Computed values

| formula | symmetry | system | theory | DOS within ~0.4 eV of E_F [states/eV per atom] |
|---|---|---|---|---|
| orthorhombic AuNbS3 | Cmcm | neutral S(i), supercell of 30 atoms | HSE06 hybrid DFT | 0.115 |
| LaTa4O12 | Im-3m | - | optPBE-vdW | 0.391 |